Within rev-vdW-DF2, neutral S on the Se site (S_Se) (site 1 of 5) in Hf3S5Se5Zr2 (space group P3m1, #156) (45-atom simulation cell, with respect to the elemental phases) is found to have a formation energy of -0.6 eV. I2S2Zr (space group P-1, #2) was studied in LDA, where its electron effective mass m* equals 1.67 m₀. Within AM05, Ru3CuAl6 (space group Amm2) is found to have an electronic DOS in a window of about ±0.4 eV centered on the Fermi energy of 0.348 states/eV per atom. Within PET-OMat-S (machine-learned potential), the (100) surface of NbPtPd4 (space group Cmmm) (5.9 Å film) is found to have a surface energy σ of 1.9 J/m². the (0 1 0) PbSSnTe surface (space group P2_1/m, #11) (8.6 Å slab) was studied in PBEsol (remark: doubtful: this method may have relaxed the cell to another structure than the given one), where its theoretical Eg equals 0.8 eV. Within BLYP, CsSbSn (space group C2/m, #12) (remark: doubtful: it includes the strain energy of another functional's geometry) is found to have a formation energy of -0.3 eV/atom. Within EAM (force field), Au2Pt7 (space group P-31m, #162) is found to have a C44 of 36.43 GPa, a Poisson's ratio (Voigt–Reuss–Hill average) of 0.398, a longitudinal sound velocity vl (polycrystalline) of 3.578 km/s, a polycrystalline shear wave velocity of 1.475 km/s and a Debye temperature from elastic wave velocities of 196.5 K. the (11-20) LiO3Ru surface (space group R3c, #161) (7.5 Å slab) was studied in MS-PBEl (remark: doubtful: it includes the strain energy of another functional's geometry), where its surface energy σ equals 0.9 J/m². the (0 1 0) HfN3VZr surface (space group Imm2, #44) (8.9 Å slab) was studied in r2SCAN, where its theoretical Eg equals 0.0 eV. Co6CuTi5 (space group Immm, #71) was studied in PBEsol, where its incompressibility equals 200 GPa. Substitutional Te on the Br site (Te_Br) in BrLi (space group P4_2/mnm, #136) (1 out of 16) was studied in PBEsol, where its substitutional energy equals 3.3 eV. Within vdW-DF2, substitutional Pb on the Na site (Pb_Na) in CsKNa2Te2 (space group C2/m, #12) (1 out of 8) (remark: doubtful: it includes the strain energy of another functional's geometry) is found to have a substitutional energy of 2.1 eV. When undoped TeZn (sphalerite, F-43m) is measured, the band gap is 2.25 eV (at Γ). Substitutional Hg on the Zn site (Hg_Zn) in TeZn (space group P6_422, #181) (1 out of 12) was studied in r2SCAN+rVV10, where its theoretical widest gap in the density of states around EF equals 0.811 eV and its theoretical ε(lowest unoccupied) − ε(highest occupied) equals 0.811 eV. A neutral B interstitial in Rh8Al (space group I4/mmm) (27-atom cell, Rh-rich) was studied in r2SCAN, where its formation energy equals -0.1 eV. Mo5Ta6W (space group Immm, #71) was studied in PBEsol, where its atomic volume equals 16 Å3/atom. HfSe2SnTe2 (space group C2/m, #12) was studied in TM, where its electronic DOS in a window of about ±0.2 eV centered on the Fermi energy equals 0.408 states/eV per atom. Within HSE06, La5OSn3 (space group P6_3/mcm, #193) is found to have an electronic DOS in a window of about ±0.4 eV centered on the Fermi energy of 0.403 states/eV per atom. Within PBEsol, Au6InSb (space group P-6m2, #187) is found to have a formation energy of 0.0 eV/atom. Within r2SCAN, the (0 1 0) double perovskite Ca2FeO6Os surface (space group P2_1/c, #14) (5.5 Å slab) (remark: doubtful: the run may have ended in a false, metastable or unconverged electronic or spin state) is found to have a valence band maximum below the vacuum level of 4.6 eV. Bi2InSbTe6 (space group Imm2) was studied in PBEsol, where its unit-cell parameter a equals 4.422 angstrom, its length of lattice vector b equals 6.337 angstrom, its lattice constant c equals 22.46 angstrom, its density equals 7.493 g/cm3, its average distance from each atom to its closest neighbor equals 3.087 angstrom and its minimum nearest-neighbour distance equals 3.021 angstrom. A neutral vacant Si site (Va_Si) (4-fold site) in GeHfN4Si (space group Cm, #8) (calculated in a cell of 28 atoms) was studied in r2SCAN, where its average outward displacement of the defect's nearest neighbors equals 0.319 angstrom and its largest displacement magnitude among host-lattice atoms equals 0.627 angstrom. Within PET-MAD-S 1.6 (machine-learned potential), Sc6Sn2N (space group Fm-3m) is found to have a longitudinal sound velocity vl (polycrystalline) of 4.908 km/s, a polycrystalline shear wave velocity of 2.549 km/s and a Debye temperature from elastic wave velocities of 313.0 K. Within PBEsol, the (10-10) Al3Ca3PtSn2 surface (space group P-62m, #189) (12.5 Å slab) is found to have an electron work function of 3.3 eV. the (11-20) AgCu4Pt2 surface (space group R3m, #160) (4.0 Å slab) was studied in r2SCAN, where its electronic DOS in a window of about ±0.2 eV centered on the Fermi energy equals 0.685 states/eV per atom. Ag2B2MnO6 (space group R-3, #148) was studied in DD-RSH-CAM, where its theoretical widest gap in the density of states around EF equals 2.921 eV, its theoretical ε(lowest unoccupied) − ε(highest occupied) equals 2.921 eV and its largest atomic spin magnetic moment equals 3.316 μ_B. A neutral vacant Ni site (Va_Ni) in CoNi2Si10Ti2 (space group R-3m, #166) (45-atom simulation cell, with respect to the elemental phases) was studied in MACE-MPA-0 (machine-learned potential), where its formation energy equals 2.2 eV. Within vdW-DF2, Cu2SnTe3 (space group Imm2, #44) is found to have an electronic DOS in a window of about ±0.4 eV centered on the Fermi energy of 0.245 states/eV per atom. Within PET-OMat-S (machine-learned potential), W4C3 (space group R-3m) is found to have an atomic volume of 11 Å3/atom. Within MACE-MPA-0 (machine-learned potential), O substituting for N in Sr3MgN (space group Pm-3m) (1 in 8) is found to have a substitutional energy of -3.9 eV. Substitutional K on the La site (K_La) in La3Ru2 (space group R-3c, #167) (1 out of 18) was studied in HSE06, where its electronic DOS in a window of about ±0.4 eV centered on the Fermi energy equals 0.448 states/eV per atom. Within r2SCAN, substitutional Si on the Al site (Si_Al) (5-fold site) in Al3Ca2MgZn4 (space group C222, #21) (1 out of 9) (remark: doubtful: it includes the strain energy of another functional's geometry) is found to have a substitutional energy of -0.4 eV. Substitutional vanadium on the Zn site in stannite Cu2SiTe4Zn (1 out of 5) was studied in MACE-MPA-0+D3(BJ) (machine-learned potential), where its substitutional energy equals 1.3 eV.